Within r2SCAN, PbCaF6 (space group Fm-3m, no. 225) is found to have an average volume of calcium atoms by Bader partitioning of 12.0 Å³, an average volume of lead atoms by Bader partitioning of 12.8 Å³ and an average volume of fluorine atoms by Bader partitioning of 17.8 Å³. Y4PdPt5 (space group C2/m) was studied in r2SCAN, where its average volume of yttrium atoms by Bader partitioning equals 14.6 Å³, its average volume of palladium atoms by Bader partitioning equals 19.2 Å³ and its average volume of platinum atoms by Bader partitioning equals 25.3 Å³. AcTl5Te4 (space group C2/m, no. 12) was studied in r²SCAN+rVV10, where its average volume of thallium atoms by Bader partitioning equals 31.4 Å³, its average volume of actinium atoms by Bader partitioning equals 27.8 Å³ and its average volume of tellurium atoms by Bader partitioning equals 43.8 Å³. SrCaB5O9Cl·H2O (space group P1, no. 1) was studied in r2SCAN, where its average volume of strontium atoms by Bader partitioning equals 17.8 Å³, its average volume of calcium atoms by Bader partitioning equals 12.2 Å³, its average volume of hydrogen atoms by Bader partitioning equals 1.8 Å³, its average volume of boron atoms by Bader partitioning equals 1.3 Å³, its average volume of oxygen atoms by Bader partitioning equals 13.8 Å³ and its average volume of chlorine atoms by Bader partitioning equals 30.4 Å³.